Calculated properties

formula & space group & system & method & remark & density of states within about 0.4 eV of the Fermi energy [states/eV per atom] \\
\hline
Ca$_{2}$Pb$_{3}$Sn$_{3}$ & P$\bar{4}$m2 & point defect Y$_{Ca}$ (next to 4 Pb and 8 Sn), doped with 25% yttrium & PBEsol & doubtful & 0.458 \\